SevenNet-l3i5 (machine-learned potential) gives Sr4In6O12S (space group I-43m) a longitudinal speed of sound in a polycrystal of 4.283 km/s, a transverse speed of sound in a polycrystal of 1.821 km/s and an elastic Debye temperature of 214.9 K.
DFT (PBEsol) predicts that Mn5B2 (space group C2/c) has a longitudinal speed of sound in a polycrystal of 7.398 km/s, a transverse speed of sound in a polycrystal of 3.837 km/s and an elastic Debye temperature of 612.7 K.
r2SCAN meta-GGA predicts that PtTi (space group P213) has a longitudinal speed of sound in a polycrystal of 3.791 km/s, a transverse speed of sound in a polycrystal of 0.752 km/s and an elastic Debye temperature of 101.3 K.
PET-OMAD-S (machine-learned potential) gives SrPt4Sn (space group F-43m) a longitudinal speed of sound in a polycrystal of 3.295 km/s, a transverse speed of sound in a polycrystal of 0.869 km/s and an elastic Debye temperature of 111.5 K.
r2SCAN meta-GGA gives Hf2ZrVN4 (space group Pmmm) a longitudinal speed of sound in a polycrystal of 6.874 km/s, a transverse speed of sound in a polycrystal of 4.042 km/s and an elastic Debye temperature of 594.9 K.
GAM gives Co2NiSn (space group P4/mmm) a longitudinal speed of sound in a polycrystal of 4.706 km/s, a transverse speed of sound in a polycrystal of 2.387 km/s and an elastic Debye temperature of 336.6 K.
PET-OMat-S (machine-learned potential) gives VCrMnGe (space group F-43m) a longitudinal speed of sound in a polycrystal of 6.193 km/s, a transverse speed of sound in a polycrystal of 3.548 km/s and an elastic Debye temperature of 505.5 K.
r2SCAN meta-GGA gives Al6P4SbAs (space group C222) a longitudinal speed of sound in a polycrystal of 6.883 km/s, a transverse speed of sound in a polycrystal of 3.927 km/s and an elastic Debye temperature of 462.1 K.
PET-OMat-S (machine-learned potential) gives CrFe3 (space group Pm-3n) a longitudinal speed of sound in a polycrystal of 6.651 km/s, a transverse speed of sound in a polycrystal of 3.515 km/s and an elastic Debye temperature of 515.1 K.
r2SCAN meta-GGA predicts that SrCu (space group Pm-3m) has a longitudinal speed of sound in a polycrystal of 3.409 km/s, a transverse speed of sound in a polycrystal of 1.905 km/s and an elastic Debye temperature of 212.2 K.
MACE-MPA-0 (machine-learned potential) gives Nb7Ru (space group Im-3m) a longitudinal speed of sound in a polycrystal of 5.377 km/s, a transverse speed of sound in a polycrystal of 2.231 km/s and an elastic Debye temperature of 289.5 K.
r2SCAN meta-GGA gives NaCl-type NpN (remark: doubtful) a longitudinal speed of sound in a polycrystal of 4.144 km/s, a transverse speed of sound in a polycrystal of 1.839 km/s and an elastic Debye temperature of 248.9 K.